r2SCAN gives La2IrPd3Ge4 (P-4m2) (remark: metallic, and in good metals electrons carry most of the heat) a B/G of 3.61, a longitudinal wave speed cL of 4.27 km s⁻¹, a shear-wave speed cs of 1.92 km s⁻¹, an average sound velocity of 2.16 km s⁻¹, a Debye temperature θD of 240 K and a minimum lattice thermal conductivity of 0.63 W/(m·K).
r2SCAN predicts that orthorhombic La3Pd2Ge3 (Cmcm, No. 63) has a ΔHf of -1.01 eV/atom.